amorphous HfO2 with 6.7 OH per nm², reaction [C2H5O]* + HfCl4 → Cl* + [C2H5O]HfCl3 at a full inhibitor layer of ethanol (bound by EtOH + OH* → C2H5O* + H2O; 5.9 per nm²), 1.19 nm² cell, gas at 10 Pa by transition-state theory on HSE06-D3(BJ)//r²SCAN+rVV10 (remark: not checked against measurements; from a constrained structure, not a true saddle; in the adsorbed product the ligand only bridges to the surface; one patch of a glass that a learned potential made; the top may be a constrained point on the way into the layer; with estimated vibrations) -> log10 of net reaction events per site per second at 150 °C, disregarding competing reactions 1.3, log10 of net reaction events per site per second at 250 °C, disregarding competing reactions 0.9, log10 of net reaction events per site per second at 350 °C, disregarding competing reactions 0.7
a-Si$_{3}$N$_{4}$ slab terminated by NH$_{2}$ (4.3 nm⁻²) and NH (4.3 nm⁻²), reaction Ru(tmm)(CO)3 → Ru(tmm)(CO)2* + CO (Ru(tmm)(CO)3 = tricarbonyl(trimethylenemethane)ruthenium) at a full inhibitor layer of benzoic acid (bound by PhCOOH + NH2* → C7H5O2* + NH3; 4.3 per nm²), in-plane cell area 1.16 nm², pressure of the gas 10 Pa by transition-state theory on HSE06-D3(BJ)//r²SCAN+rVV10 (remark: not checked against measurements; from a constrained structure, not a true saddle; its edge-sharing tetrahedra may be unusually reactive; one patch of a glass that a learned potential made; the final products' energy is unknown; the slab has a lower form; with estimated vibrations) -> log10 of net reaction events per site per second at 150 °C, disregarding competing reactions -60.8, log10 of net reaction events per site per second at 250 °C, disregarding competing reactions -49.2, log10 of net reaction events per site per second at 350 °C, disregarding competing reactions -41.3
amorphous Al2O3 with 7.2 OH per nm², reaction MoCl5 → MoCl4* + Cl* at a full inhibitor layer of phenol (bound by phenol + OH* → C6H5O* + H2O; 3.6 per nm²), less one molecule per cell,, 1.11 nm² cell, gas at 10 Pa by transition-state theory on optB88-vdW//r²SCAN+rVV10 (remark: not checked against measurements; from a constrained structure, not a true saddle; one patch of a glass that a learned potential made; the product can fall back, so it assumes a further step that takes 1 s; the slab has a lower form; with estimated vibrations) -> log10 of net reaction events per site per second at 250 °C, disregarding competing reactions -10.2, log10 of net reaction events per site per second at 400 °C, disregarding competing reactions -10.6, log10 of net reaction events per site per second at 550 °C, disregarding competing reactions -11.2
amorphous TiO2 with 4.1 OH per nm², reaction O-H* + HfCl4 → O-HfCl3* + HCl at a full inhibitor layer of pyridine (bound by pyridine + H* → C5H6N*; 1.4 per nm²), less one molecule per cell,, 1.46 nm² cell, gas at 10 Pa by transition-state theory on optB88-vdW//r²SCAN+rVV10 (remark: not checked against measurements; one patch of a glass that a learned potential made; with estimated vibrations) -> log10 of net reaction events per site per second at 150 °C, disregarding competing reactions -3.1, log10 of net reaction events per site per second at 250 °C, disregarding competing reactions 0.0, log10 of net reaction events per site per second at 350 °C, disregarding competing reactions 2.1
hydroxylated m-ZrO$_{2}$($\bar{1}$11), bridging OH coverage 4.5 nm⁻², reaction O-H* + Hf(NMe2)4 → O-Hf(NMe2)3* + HNMe2 (Hf(NMe2)4 = tetrakis(dimethylamido)hafnium) at a full inhibitor layer of butylphosphonic acid (bound by BuPO3H2 + OH* → PC4H10O3* + H2O; 4.5 per nm²), in-plane cell area 1.33 nm², pressure of the gas 10 Pa by transition-state theory on HSE06-D3(BJ)//r²SCAN+rVV10 (remark: not checked against measurements; from a constrained structure, not a true saddle; the final products' energy is unknown; the reference layer relaxed to a lower form; with estimated vibrations) -> log10 of net reaction events per site per second at 150 °C, disregarding competing reactions -134.0, log10 of net reaction events per site per second at 250 °C, disregarding competing reactions -110.0, log10 of net reaction events per site per second at 350 °C, disregarding competing reactions -93.6
a-Ta$_{2}$O$_{5}$ with an OH site density of 4.7 sites/nm², reaction Ru(tmm)(CO)3 → Ru(tmm)(CO)2* + CO (Ru(tmm)(CO)3 = tricarbonyl(trimethylenemethane)ruthenium) at a full inhibitor layer of acetylacetone (enol) (bound by Hacac + OH* → C5H7O2* + H2O; 3.1 per nm²), in-plane cell area 1.27 nm², pressure of the gas 10 Pa by transition-state theory on ωB97M-V//r²SCAN+rVV10 (remark: not checked against measurements; an unconfirmed saddle; one patch of a glass that a learned potential made; the slab has a lower form; with estimated vibrations) -> log10 of net reaction events per site per second at 150 °C, disregarding competing reactions -14.2, log10 of net reaction events per site per second at 250 °C, disregarding competing reactions -11.6, log10 of net reaction events per site per second at 350 °C, disregarding competing reactions -9.9
a-SiO$_{2}$ with an OH site density of 4.1 sites/nm², reaction Mo(PhEt)2 → Mo(PhEt)* + PhEt (Mo(PhEt)2 = bis(ethylbenzene)molybdenum), in-plane cell area 1.45 nm², pressure of the gas 10 Pa by transition-state theory on HSE06-D3(BJ)//r²SCAN+rVV10 (remark: r2SCAN+rVV10 missed its lab check on sticking probabilities; a lower path may exist; from a constrained structure, not a true saddle; one patch of a glass that a learned potential made; the slab has a lower form; with estimated vibrations) -> log10 of net reaction events per site per second at 150 °C, disregarding competing reactions -17.3, log10 of net reaction events per site per second at 250 °C, disregarding competing reactions -14.2, log10 of net reaction events per site per second at 350 °C, disregarding competing reactions -12.3, log10 of net reaction events per site per second at 450 °C, disregarding competing reactions -10.9
bare (110) face of tungsten, reaction AlCl3 → AlCl2* + Cl* at a full inhibitor layer of butanethiol (bound by BuSH → C4H9* + S* + ½ H2; 2.7 per nm²), less one molecule per cell,, in-plane cell area 1.48 nm², pressure of the gas 10 Pa by transition-state theory on rev-vdW-DF2//r²SCAN+rVV10 (remark: not checked against measurements; an upper limit; other bonds change too; with estimated vibrations) -> log10 of net reaction events per site per second at 150 °C, disregarding competing reactions 4.3, log10 of net reaction events per site per second at 250 °C, disregarding competing reactions 4.3, log10 of net reaction events per site per second at 350 °C, disregarding competing reactions 4.3